{"compound": "LiO8P3", "space_group": "C2/m", "method": "mBEEF", "hole effective mass (harmonic mean over directions) [m₀]": 1.934}